Computed values

tetragonal-phase Hf0.5Zr0.5O2 with space group P42/nmc, in-plane lattice fixed to the polar phase's (101) plane at +3% biaxial strain, most stable orientation of this phase, one Hf16Zr16O64 special quasirandom structure by r²SCAN+rVV10 (remark: the tetragonal cell is distorted, and is tetragonal only on average) -> Bader charge of Hf (average) 2.73 e, Bader charge of Zr (average) 2.69 e, Bader charge of O (average) -1.36 e